RPBE predicts that the (0001) trigonal In3Ni2 surface [P-3m1] has an adsorption energy of H by RPBE of -0.01 eV, an adsorption energy of CO by RPBE of -0.82 eV and an adsorption energy of H less that of CO by RPBE of 0.80 eV. r2SCAN gives orthorhombic CsO2RbZn [Ima2] a volume of 20.7 Å³/atom. r²SCAN+rVV10 gives tetragonal GaInS4Zn [I-4] a volume of 22.0 Å³/atom. r²SCAN+rVV10 predicts that Cd4TeS3 [P-43m] has a calculated band gap of 1.09 eV. HSE (33% exact exchange) with charged-cell correction gives Mg-doped GaAs (10^19.8 cm⁻³) grown at 1000 °C with an anion share of 0.72 an acceptor level of 0.0209 eV. PBE predicts that NbN-gated GaN with a 12-monolayer nitride barrier (layer sequence 9×Al, 1×In, 2×Al) and In in channel monolayer 3 at strain ε = +0% (remark: planes in order from the GaN) has a sheet density of 15.8 10¹²/cm², a least buckling of a nitride plane of 0.57 Å, a depth of the electron gas of 5.90 Å and a subband splitting of 0.930 eV. r2SCAN predicts that tetragonal AcB2Ir2 [I4/mmm] has a calculated band gap of 0.00 eV. RPBE predicts that the (210) orthorhombic HoRhZn surface [Pnma] has an energy of CH4's fragments side by side in RPBE of 0.41 eV.